DFT results

Calculations on CuGd₃O₆ (No. 38) with HSE06, on the structure from r2SCAN+U yield an electronic permittivity of 4.50. With r2SCAN, with independent particles, we obtain for InPd₂Y₄Ge₄ (No. 12) (gap: HSE06) a thickness for an optical density of 3 at 193 nm of 55 nm, a film's refractive index n at 193 nm of 1.52 and a film's extinction coefficient k at 193 nm of 1.97. Calculations on Si₂BP (No. 33) with HSE06 yield a theoretical band gap of 1.09 eV. With r²SCAN, we obtain for TbCN₂F (No. 63) an energy of formation of -1.88 eV/atom.